compound, case, functional, bond angle O-O-Ga [degrees]
monoclinic gallium sesquioxide, "O self-interstitial, charge +1, at a 3-fold site of O, C1 symmetry, atom: the defect's O, with 1 O and 1 Ga as neighbours", r2SCAN, 116